Computed values

Calculations on Zn2IrSr in R3m with DFT-r2SCAN yield a mean atomic volume of 22.1 Å³ per atom.
Calculations on RuFeMn6 in Cmmm with DFT-r2SCAN yield a mean atomic volume of 13.6 Å³ per atom.
Calculations on SnAu6Pd5 in Immm with DFT-r2SCAN yield a mean atomic volume of 16.7 Å³ per atom.
Calculations on PtRhRuV in Pmmm with DFT-r2SCAN yield a mean atomic volume of 13.8 Å³ per atom.
With DFT-r2SCAN, we obtain for In3Ag3Sr in Pmmn a mean atomic volume of 23.8 Å³ per atom.
Calculations on Sc11Pt4In9 in Cmmm with DFT-r2SCAN yield a mean atomic volume of 21.0 Å³ per atom.
Calculations on AuPdNi in Cmcm with DFT-r2SCAN yield a mean atomic volume of 14.6 Å³ per atom.
With DFT-r2SCAN, we obtain for ZrScS in P4/nmm a mean atomic volume of 20.1 Å³ per atom.
With DFT-r2SCAN, we obtain for Sn3Mg2Y in Cmmm a mean atomic volume of 24.2 Å³ per atom.
Calculations on La2In3Si2 in C2/m with DFT-r2SCAN yield a mean atomic volume of 24.9 Å³ per atom.
With DFT-r2SCAN, we obtain for CoCeH6 in R-3m a mean atomic volume of 8.1 Å³ per atom.
Calculations on Rb3Ba2NpO6 in C2/m with r2SCAN+U yield a mean atomic volume of 20.4 Å³ per atom.
With DFT-r2SCAN, we obtain for BaMg13 in Fm-3c a mean atomic volume of 26.0 Å³ per atom.
With r2SCAN+rVV10, we obtain for Tl3Rb2Br5 in C2/m a mean atomic volume of 37.4 Å³ per atom.
With DFT-r2SCAN, we obtain for Mn4GaC2As in P-6m2 a mean atomic volume of 11.4 Å³ per atom.
Calculations on RhSrBaP in Amm2 with r2SCAN+rVV10 yield a mean atomic volume of 26.5 Å³ per atom.